First-principles data

A15 Nb$_{3}$Ir, substitutional gallium on the iridium site (Ga$_{Ir}$), 12.5% Ga by GGA-PBEsol -> density of states within about 0.4 eV of the Fermi energy 0.792 states/eV per atom
TiTaC$_{2}$ [P4mm], substitutional tungsten on the tantalum site (W$_{Ta}$) (site 1 of 3), 1 in 12 by HSE06 hybrid DFT -> density of states within about 0.4 eV of the Fermi energy 0.218 states/eV per atom
La$_{3}$FeGa$_{3}$Ge$_{2}$ [P31m], neutral hydrogen interstitial (H$_{i}$), 27-atom cell by HSE06 hybrid DFT -> density of states within about 0.4 eV of the Fermi energy 0.286 states/eV per atom, spin polarization near E$_{F}$ 19.53 %, total spin magnetic moment of the cell 6.474 μ_B, largest atomic spin magnetic moment 2.683 μ_B
MgY$_{3}$Ag$_{4}$ [P4/mmm], substitutional indium on the silver site (In$_{Ag}$), 1 in 16 by r2SCAN+SOC -> density of states within about 0.4 eV of the Fermi energy 0.654 states/eV per atom
CaAu$_{4}$Ag$_{2}$ [I4/mmm], neutral missing gold atom (v$_{Au}$), 28-atom cell by GGA-PBEsol -> density of states within about 0.4 eV of the Fermi energy 0.326 states/eV per atom
W (tungsten) [Pm$\bar{3}$n], lead on a lattice site (Pb$_{W}$) (12-fold site), 1 in 32 by HISS -> density of states within about 0.4 eV of the Fermi energy 0.381 states/eV per atom
Fe$_{7}$Pt$_{6}$Pd [P4/mmm] by r2SCAN meta-GGA -> density of states within about 0.4 eV of the Fermi energy 0.599 states/eV per atom, spin polarization near E$_{F}$ -51.92 %, largest atomic spin magnetic moment 3.198 μ_B
Zr$_{4}$As$_{3}$ [I$\bar{4}$3d], neutral missing zirconium atom (v$_{Zr}$), 28-atom cell by LAK -> density of states within about 0.4 eV of the Fermi energy 0.520 states/eV per atom
LaCu2Sb2 [Cmme], Pb substituting for Sb (4-fold site), 1 in 12 by r2SCAN-L -> density of states within about 0.4 eV of the Fermi energy 0.289 states/eV per atom
Sc$_{10}$C$_{2}$NCl$_{15}$ [P1] by HSE06 hybrid DFT -> density of states within about 0.4 eV of the Fermi energy 0.271 states/eV per atom
Mg$_{2}$ZnGa$_{9}$ [P4/mmm], substitutional tin on the gallium site (Sn$_{Ga}$) (site 3 of 4), 1 in 18 by HISS -> density of states within about 0.4 eV of the Fermi energy 0.282 states/eV per atom
Ag2CuSnS4 [I-4], In substituting for Sn, 1 in 4 by GGA-PBEsol -> density of states within about 0.4 eV of the Fermi energy 0.546 states/eV per atom